Calculated properties

Formula	Space group	Functional	Remark	Result	observed
Cd3Sb2	Pn-3m	r²SCAN	-	unit-cell edge length a 6.763 Å; D_calc 6.236 g cm⁻³; nearest-neighbor distance averaged over all atoms 2.928 Å	Cd3Sb2 (monoclinic): density = 7.07 g/cm³
α-ferric orthophosphate	P3_121	GGA-PBE	not the ground state	unit-cell edge length a 5.204 Å; c 11.51 Å; D_calc 2.784 g cm⁻³; nearest-neighbor distance averaged over all atoms 1.603 Å	a = 5.045, c = 11.2 Å (hexagonal), density = 3.02 g/cm³ (α, trigonal)